{"compound": "VWCN", "space_group": "Pmn21", "method": "LDA", "heat of formation [eV atom⁻¹]": -0.81}
{"compound": "GaAl3Sb2As2", "space_group": "R3m", "method": "AM05", "V/N [Å³ per atom]": 26.2}